Simulation summary

triclinic Pt13B2 in P-1 by r2SCAN meta-GGA → (ρλ)_max (worst transport axis) 8.38 ×10⁻¹⁶ Ω m²